Computed values

SnGe9Si6 in P3m1 by rev-vdW-DF2 -> calculated E_LUMO − E_HOMO 0.000 eV